First-principles data

With HSE06, we obtain for C10H10FeN4O10 [P-1] (at 3 GPa) a net magnetization of 0.11 Bohr magnetons per atom.
With MS-PBEl, we obtain for Mn3Al5 [Cmmm] (+1.5% biaxial strain in the (001) plane) a net magnetization of 0.00 Bohr magnetons per atom.
Calculations on Fe2CoNiB4 [Amm2] with MGGAC yield a net magnetization of 0.44 Bohr magnetons per atom.
With rMS-RPBEl, we obtain for MnFe5Al6 [P4/mmm] a net magnetization of 0.42 Bohr magnetons per atom.
With TPSS, we obtain for Mn2RuGaN [P4/mmm] a net magnetization of 0.95 Bohr magnetons per atom.
Calculations on Rb2VCl2Br4 [I4/mmm] (spins up-up-down) with LDA yield a net magnetization of 0.04 Bohr magnetons per atom.
With mBEEF, we obtain for RuCu2Pt2Pd4 [Imm2] a net magnetization of 0.38 Bohr magnetons per atom.
With r2SCAN, we obtain for Co8NiPd [P3m1] a net magnetization of 1.53 Bohr magnetons per atom.
Calculations on ordered PuIn0.5Ga0.5 [P4/mmm] with PBEsol yield a net magnetization of 0.00 Bohr magnetons per atom.
With r2SCAN, we obtain for VPd5 [Cmmm] (biaxial ε∥ = -0.8%, (100) plane) a net magnetization of 0.23 Bohr magnetons per atom.
With PBEsol+SOC, we obtain for Ti2FeNi9 [P4/mmm] a net magnetization of 0.39 Bohr magnetons per atom.
Calculations on CrPt4Au3 [I4/mmm] (using the CrPt4Cu3 cell parameters) with BEEF-vdW yield a net magnetization of 0.34 Bohr magnetons per atom.
Calculations on Ta3W2Co [Cmmm] (on the lattice of Ta3W2Mo) with BEEF-vdW yield a net magnetization of 0.17 Bohr magnetons per atom.
Calculations on V3NiO8 [Cm] with r2SCAN+rVV10 yield a net magnetization of 0.25 Bohr magnetons per atom.
With AM05+U, we obtain for Eu2Zn7Al [P-4m2] a net magnetization of 1.43 Bohr magnetons per atom.
With r2SCAN, we obtain for Ni2Cu3Pt3Al2 [Pm] a net magnetization of 0.16 Bohr magnetons per atom.